Calculated properties

Crystal & Space group & Case & Theory & Remark & Result \\
\hline
Ba₃Ti₂MnO₉ & P-3m1, #164 & neutral O interstitial, 45-atom cell & vdW-DF-C09 & - & net spin magnetic moment per cell 9 μ_B; largest local magnetic moment (spin contribution) 2.509 μ_B \\
Mg₅VO₆ & C2/m, #12 & neutral F at an interstitial site, 36-atom cell & PBEsol & - & net spin magnetic moment per cell 8 μ_B; largest local magnetic moment (spin contribution) 2.256 μ_B \\
LiBaInCl₆ & P312, #149 & neutral H at an interstitial site, 27-atom cell & WC & - & net spin magnetic moment per cell 1 μ_B; largest local magnetic moment (spin contribution) 0.458 μ_B \\
M'-YTaO4 & P2/c & Sn substituting for Ta, 1 in 4 & PBEsol & - & net spin magnetic moment per cell 1 μ_B; largest local magnetic moment (spin contribution) 0.219 μ_B \\
Y₂Sc₂GaN₅ & R-3m, #166 & neutral vacant Y site, 30-atom cell & r2SCAN+rVV10 & doubtful: the moment doesn't fit the electron count, so bands are partly filled on this k-mesh & net spin magnetic moment per cell 1.976 μ_B; largest local magnetic moment (spin contribution) 0.351 μ_B \\
ZrGeO₄ & C2/c, #15 & Ru replacing Zr, 1 in 4 & PBEsol & doubtful: it relaxed to a cell whose proportions differ from the given one's by over 8% & net spin magnetic moment per cell 1.999 μ_B; largest local magnetic moment (spin contribution) 1.434 μ_B \\
α-MoO₃ & - & Mn replacing Mo, 12.5% Mn & r²SCAN & - & net spin magnetic moment per cell 1 μ_B; largest local magnetic moment (spin contribution) 0.786 μ_B \\
NiTl₂OsO₆ & Fm-3m, #225 & Cr replacing Ni, 1 in 4 & r²SCAN & not the ground state; doubtful & net spin magnetic moment per cell 10 μ_B \\
KH4F5 & I41/a & Se substituting for F (3-fold site), 1 in 20 & LDA & - & net spin magnetic moment per cell 1 μ_B \\
Ga₃Al₄As₇ & Cm, #8 & neutral vacant As site (site 6 of 7), 28-atom cell & HSEsol & doubtful & net spin magnetic moment per cell 0.000 μ_B; largest local magnetic moment (spin contribution) 0.000 μ_B \\
SrZnC₂N₄ & P2₁/m, #11 & O replacing N (site 2 of 3), 1 in 16 & PBEsol & - & net spin magnetic moment per cell 1 μ_B; largest local magnetic moment (spin contribution) 0.183 μ_B \\
HfGe₃O₈ & P2/m, #10 & neutral vacant Hf site, 48-atom cell & r²SCAN & doubtful: the moment doesn't fit the electron count, so bands are partly filled on this k-mesh & net spin magnetic moment per cell 3.889 μ_B; largest local magnetic moment (spin contribution) 0.764 μ_B \\